Calculated properties

formula & case & method & remark & result \\
\hline
W(110)-(2×1)-O (0.5 ML, threefold hollow sites) & reaction HfCl4 → HfCl3* + Cl* at a full inhibitor layer of butanethiol (bound by BuSH → C4H9S* + ½ H2; 5.3 per nm²), 1.70 nm² cell & optB88-vdW//r²SCAN+rVV10 & not checked against measurements; from a constrained structure, not a true saddle & transition-state energy relative to the separated reactants 4.34 eV; activation barrier from the adsorbed state 4.85 eV \\
bare noncrystalline HfO$_{2}$ & reaction Ru(tmm)(CO)3 → Ru(tmm)(CO)2* + CO (Ru(tmm)(CO)3 = tricarbonyl(trimethylenemethane)ruthenium) at a full inhibitor layer of butanethiol (bound by BuSH → C4H9S* + H*; 0.8 per nm²), 1.19 nm² cell & r²SCAN+rVV10 & not checked against measurements; from a constrained structure, not a true saddle; one patch of a glass that a learned potential made & transition-state energy relative to the separated reactants 0.85 eV; activation barrier from the adsorbed state 2.00 eV; inhibitor-induced shift in transition-state energy (inhibited minus uninhibited surface, each at its best site) 0.71 eV \\